Simulation summary

| Compound | Symmetry | System | Theory | Result |
|---|---|---|---|---|
| ZrAl3-type Pd3In | I4/mmm | (001) biaxial strain, ε = +0.5% | PET-OMat-S (machine-learned potential) | atomic volume 16 A^3/atom |
| InGa3Al3As7 | R3m | - | r2SCAN | theoretical density 4.673 g/cm3; average nearest-neighbor distance 2.465 Å; lattice parameter a 4.053 Å; c lattice constant 69.66 Å; ⟨d_NN⟩ (As site, 4-fold coordination) 2.485 Å |
| Au2HPSe4 | P1 | - | PBEsol | calculated E_gap 1.1 eV |
| Nb2Mo3Se10 | Cm | (001) biaxial strain, ε = -3.6% | optB88-vdW | electronic density of states near the Fermi level (within about 0.4 eV) 0.310 states/eV per atom |